When Sc3TaFe8 in P3m1 is calculated with DFT-r2SCAN, the Sc 3d electron count per atom (filled states) is 2.0, the normalized first moment of the occupied Sc 3d projected density of states about E<sub>F</sub> is -1.69 eV, the Ta 5d electron count per atom (filled states) is 4.0, the normalized first moment of the occupied Ta 5d projected density of states about E<sub>F</sub> is -2.32 eV, the Fe 3d electron count per atom (filled states) is 6.8 and the normalized first moment of the occupied Fe 3d projected density of states about E<sub>F</sub> is -2.29 eV.
When orthorhombic La<sub>2</sub>GaSi<sub>2</sub> in Immm is calculated with DFT-r2SCAN, the La 5d electron count per atom (filled states) is 2.2, the normalized first moment of the occupied La 5d projected density of states about E<sub>F</sub> is -1.91 eV, the La 4f electron count per atom (filled states) is 0.1, the normalized first moment of the occupied La 4f projected density of states about E<sub>F</sub> is -1.47 eV, the Ga 4s electron count per atom (filled states) is 1.2 and the normalized first moment of the occupied Ga 4s projected density of states about E<sub>F</sub> is -5.89 eV.
When orthorhombic K<sub>3</sub>Np<sub>2</sub>O<sub>5</sub>F<sub>2</sub> in Cmcm is calculated with r2SCAN+U, the K 3p electron count per atom (filled states) is 6.0, the VBM-referenced center of mass of the occupied K 3p partial DOS is -13.38 eV, the Np 6d electron count per atom (filled states) is 1.5, the VBM-referenced center of mass of the occupied Np 6d partial DOS is -3.92 eV, the Np 5f electron count per atom (filled states) is 3.7 and the VBM-referenced center of mass of the occupied Np 5f partial DOS is -1.31 eV.
When monoclinic MnHfSe<sub>4</sub> in P2/m is calculated with r2SCAN+rVV10, the Mn 3d electron count per atom (filled states) is 5.3, the normalized first moment of the occupied Mn 3d projected density of states about E<sub>F</sub> is -3.79 eV, the Hf 5d electron count per atom (filled states) is 2.7, the Se 4p electron count per atom (filled states) is 4.5 and the normalized first moment of the occupied Se 4p projected density of states about E<sub>F</sub> is -3.07 eV.
We ran DFT-r2SCAN on Sr2Co2As2N in C2/m and found that its Co 3d electron count per atom (filled states) is 7.7, its normalized first moment of the occupied Co 3d projected density of states about E<sub>F</sub> is -2.76 eV, its As 4s electron count per atom (filled states) is 1.7, its normalized first moment of the occupied As 4s projected density of states about E<sub>F</sub> is -11.32 eV, its As 4p electron count per atom (filled states) is 4.3 and its normalized first moment of the occupied As 4p projected density of states about E<sub>F</sub> is -3.27 eV.
We ran DFT-r2SCAN on Rb2HfSi2O7 in P21/m and found that its O 2p electron count per atom (filled states) is 5.1 and its VBM-referenced center of mass of the occupied O 2p partial DOS is -2.33 eV.
When orthorhombic Mg<sub>3</sub>AgZn in Cmcm is calculated with DFT-r2SCAN, the Ag 4d electron count per atom (filled states) is 9.9, the normalized first moment of the occupied Ag 4d projected density of states about E<sub>F</sub> is -5.56 eV, the Zn 3d electron count per atom (filled states) is 10 and the normalized first moment of the occupied Zn 3d projected density of states about E<sub>F</sub> is -7.70 eV.
We ran DFT-r2SCAN on tetragonal EuLuPd<sub>2</sub> in P4/mmm and found that its Eu 5d electron count per atom (filled states) is 1.6, its normalized first moment of the occupied Eu 5d projected density of states about E<sub>F</sub> is -2.23 eV, its Eu 4f electron count per atom (filled states) is 6.8, its normalized first moment of the occupied Eu 4f projected density of states about E<sub>F</sub> is -0.37 eV, its Lu 5d electron count per atom (filled states) is 1.9 and its normalized first moment of the occupied Lu 5d projected density of states about E<sub>F</sub> is -2.78 eV.
We ran DFT-r2SCAN on K3Na2TlF6 in C2/m and found that its K 3p electron count per atom (filled states) is 6.0, its VBM-referenced center of mass of the occupied K 3p partial DOS is -11.81 eV, its Tl 6s electron count per atom (filled states) is 1.8, its VBM-referenced center of mass of the occupied Tl 6s partial DOS is -2.72 eV, its Tl 6p electron count per atom (filled states) is 0.5 and its VBM-referenced center of mass of the occupied Tl 6p partial DOS is -3.04 eV.
We ran r2SCAN+rVV10 on monoclinic CuTeSCl in P2<sub>1</sub>/c and found that its Cu 3d electron count per atom (filled states) is 9.7, its VBM-referenced center of mass of the occupied Cu 3d partial DOS is -1.46 eV, its Te 5s electron count per atom (filled states) is 1.9, its VBM-referenced center of mass of the occupied Te 5s partial DOS is -11.29 eV, its Te 5p electron count per atom (filled states) is 3.7 and its VBM-referenced center of mass of the occupied Te 5p partial DOS is -3.49 eV.
We ran r2SCAN+rVV10 on trigonal LiSrTmCl<sub>6</sub> in P-31c and found that its Tm 5d electron count per atom (filled states) is 1.7, its Cl 3p electron count per atom (filled states) is 5.6 and its VBM-referenced center of mass of the occupied Cl 3p partial DOS is -1.12 eV.
When tetragonal YRh<sub>4</sub>Zn<sub>3</sub> in P4/mmm is calculated with DFT-r2SCAN, the Y 4d electron count per atom (filled states) is 2.3, the normalized first moment of the occupied Y 4d projected density of states about E<sub>F</sub> is -2.65 eV, the Rh 4d electron count per atom (filled states) is 8.6, the normalized first moment of the occupied Rh 4d projected density of states about E<sub>F</sub> is -1.94 eV, the Zn 3d electron count per atom (filled states) is 10 and the normalized first moment of the occupied Zn 3d projected density of states about E<sub>F</sub> is -6.71 eV.
When triclinic C<sub>13</sub>H<sub>16</sub>N<sub>4</sub>O<sub>3</sub> in P-1 is calculated with r2SCAN+rVV10, the C 2p electron count per atom (filled states) is 2.6, the VBM-referenced center of mass of the occupied C 2p partial DOS is -5.28 eV, the H 1s electron count per atom (filled states) is 0.6, the VBM-referenced center of mass of the occupied H 1s partial DOS is -5.60 eV, the O 2p electron count per atom (filled states) is 4.3 and the VBM-referenced center of mass of the occupied O 2p partial DOS is -4.81 eV.
When Fe7(HPO4)4(PO4)2 in P-1 is calculated with r2SCAN+U, the Fe 3d electron count per atom (filled states) is 6.2, the VBM-referenced center of mass of the occupied Fe 3d partial DOS is -3.53 eV, the H 1s electron count per atom (filled states) is 0.4, the VBM-referenced center of mass of the occupied H 1s partial DOS is -9.80 eV, the P 3p electron count per atom (filled states) is 1.1 and the VBM-referenced center of mass of the occupied P 3p partial DOS is -7.25 eV.
When rhombohedral Rb<sub>3</sub>PaNp<sub>3</sub>S<sub>8</sub> in R-3m is calculated with r2SCAN+rVV10, the Np 5f electron count per atom (filled states) is 4.2, the VBM-referenced center of mass of the occupied Np 5f partial DOS is -1.07 eV, the S 3p electron count per atom (filled states) is 4.7 and the VBM-referenced center of mass of the occupied S 3p partial DOS is -3.60 eV.
When monoclinic K<sub>3</sub>Mg<sub>2</sub>PaSe<sub>6</sub> in C2/m is calculated with r2SCAN+rVV10, the K 3p electron count per atom (filled states) is 6.0, the VBM-referenced center of mass of the occupied K 3p partial DOS is -13.06 eV, the Pa 6d electron count per atom (filled states) is 2.7, the Pa 5f electron count per atom (filled states) is 1.7, the VBM-referenced center of mass of the occupied Pa 5f partial DOS is -0.75 eV and the Se 4p electron count per atom (filled states) is 5.0.